## GaMg2SbTe2 [P3m1], start: r²SCAN, carriers: holes
G0W0@r2SCAN results
single-shot GW effective mass of holes in the lightest direction: 0.15 mₑ
G0W0 hole effective mass along the heaviest direction: 15.22 mₑ
assured G0W0 hole DOS effective mass: 0.43 mₑ
G0W0 Fermi surface complexity factor for holes: 2.7
assured hole Fermi-surface complexity factor Nv*K* at the G₀W₀ level: 2.7